Q: What does hybrid DFT (HSE06) give for the Cu interstitial in monoclinic hafnium(IV) oxide (charge 0, spin 1/2, about C1 symmetry, nucleus: Hf with 7 O at 2.04 to 2.29 Å, 4.29 Å from the atom with the most spin) (remark: this charge is never the stable one)?
A: The ∫(ρ↑ − ρ↓) dV over the atom's Voronoi cell is 0.018 electrons, the integrated s spin density inside the atomic PAW sphere is 0.001 electrons, the atomic p spin population ρp (PAW sphere) is 0.001 electrons and the d-projected spin magnetization within the atom's PAW sphere is 0.018 electrons.

Task: estimate the PBEsol on HSE06 geometries result for a Ga atom occupying a Sn lattice site in cassiterite (tin(IV) oxide) (charge 0, spin 1/2, about C2v symmetry, nucleus: Sn with 6 O at 2.05 to 2.09 Å, 3.72 Å from the atom with the most spin, mean of 2 alike).
Answer: ∫(ρ↑ − ρ↓) dV over the atom's Voronoi cell -0.001 electrons

Q: What does DD-PBE0 on HSE06 geometries give for a pair made of a C atom occupying an O lattice site and a Sn atom occupying a Si lattice site in α-quartz silicon(IV) oxide (P3221, trigonal) (charge +1, spin 1/2, about C1 symmetry, nucleus: Si with 4 O at 1.60 to 1.68 Å, 2.87 Å from the atom with the most spin) (remark: this charge is never the stable one)?
A: The ∫(ρ↑ − ρ↓) dV over the atom's Voronoi cell is 0.009 electrons.

Task: estimate the hybrid DFT (HSE06) result for F on C's site in 3C-SiC (F-43m) (3C polytype, charge +2, spin 1/2, about C3v symmetry, nucleus: Si with 3 C at 1.81 to 1.82 Å, with the most spin, mean of 3 alike) (remark: probably depends on the cell's size).
Answer: ∫(ρ↑ − ρ↓) dV over the atom's Voronoi cell 0.092 electrons, integrated s spin density inside the atomic PAW sphere 0.004 electrons and atomic p spin population ρp (PAW sphere) 0.042 electrons

Task: estimate the r2SCAN on HSE06 geometries result for a pair made of Zn at a substitutional site and a lattice vacancy in elemental silicon (Si) (charge -1, spin 1/2, about Cs symmetry, nucleus: Si with 3 Si at 2.36 to 2.40 Å and 1 Zn at 2.72 Å, 4.13 Å from the atom with the most spin, mean of 2 alike).
Answer: ∫(ρ↑ − ρ↓) dV over the atom's Voronoi cell 0.045 electrons

Task: estimate the r2SCAN on HSE06 geometries result for antisite As on the Ga sublattice in gallium monoarsenide (GaAs) (charge +1, spin 1/2, about Td symmetry, nucleus: Ga with 4 As at 2.45 to 2.46 Å, 6.18 Å from the atom with the most spin, mean of 12 alike).
Answer: ∫(ρ↑ − ρ↓) dV over the atom's Voronoi cell 0.000 electrons

Task: estimate the r2SCAN on HSE06 geometries result for a pair made of the H interstitial and an O interstitial in hexagonal lanthanum sesquioxide (P-3m1, trigonal) (charge 0, spin 1/2, about Cs symmetry, nucleus: La with 7 O at 2.30 to 3.00 Å and 1 H at 2.70 Å, 2.54 Å from the atom with the most spin, mean of 2 alike) (remark: this charge is never the stable one).
Answer: ∫(ρ↑ − ρ↓) dV over the atom's Voronoi cell -0.008 electrons

Q: What does r2SCAN on HSE06 geometries give for Ir on Ga's site in InGaZnO4 (P2/m) (Ga and Zn ordered in rows, charge +1, spin 1/2, about Cs symmetry, nucleus: Ir with 5 O at 1.89 to 2.06 Å, part of the defect and with the most spin)?
A: The ∫(ρ↑ − ρ↓) dV over the atom's Voronoi cell is 0.618 electrons.

Q: What does PBEsol on HSE06 geometries give for a Cr atom occupying a Si lattice site in beta-trisilicon tetranitride (charge -1, spin 3/2, about Cs symmetry, nucleus: Si with 4 N at 1.68 to 1.76 Å, 3.0 Å from the atom with the most spin, mean of 2 alike)?
A: The ∫(ρ↑ − ρ↓) dV over the atom's Voronoi cell is 0.012 electrons.

Q: What does PBEsol on HSE06 geometries give for a F atom occupying an O lattice site in cubic yttrium sesquioxide (charge 0, spin 1/2, about C1 symmetry, nucleus: Y with 6 O at 2.24 to 2.37 Å, 3.67 Å from the atom with the most spin) (remark: this charge is never the stable one)?
A: The ∫(ρ↑ − ρ↓) dV over the atom's Voronoi cell is 0.121 electrons.

Q: What does r2SCAN on HSE06 geometries give for a vacant Si site in zinc-blende Si0.5Ge0.5 (an ordered alloy, charge -2, spin 1, about C3v symmetry, nucleus: Si with 4 Ge at 2.40 Å, 6.2 Å from the atom with the most spin, mean of 3 alike) (remark: the ground state is unsure)?
A: The ∫(ρ↑ − ρ↓) dV over the atom's Voronoi cell is 0.011 electrons.

Q: What does DD-PBE0 on HSE06 geometries give for C on N's site next to a vacancy of O in Si2N2O (Cmc21) (charge 0, spin 1/2, about C1 symmetry, nucleus: Si with 3 N at 1.74 to 1.76 Å, 3.9 Å from the atom with the most spin)?
A: The ∫(ρ↑ − ρ↓) dV over the atom's Voronoi cell is 0.020 electrons.